Simulation summary

With PBEsol, we obtain for cubic Li₆SbO₅I (space group F-43m) (remark: without LO-TO splitting) a highest optical phonon frequency at Γ of 723 cm⁻¹.

With PET-MAD-S 1.6 (machine-learned potential), we obtain for rhombohedral FrYSe₂ (space group R-3m) (-1.6% uniaxial strain along [11-20]) (remark: without LO-TO splitting) a highest optical phonon frequency at Γ of 192 cm⁻¹.

With MACE-MPA-0 (machine-learned potential), we obtain for tetragonal TaNiIr₂ (space group I-4m2) (remark: without LO-TO splitting) a highest optical phonon frequency at Γ of 183 cm⁻¹.

Calculations on tetragonal BaNi₂Ti₂O₇ (space group I4/mmm) with HSE06 (remark: not the ground state; without LO-TO splitting) yield a highest optical phonon frequency at Γ of 679 cm⁻¹.